DFT results

Crystal  Space group  Theory  E_form [eV per atom]
B₄CaNi₄  P4₂/n  r2SCAN  -0.3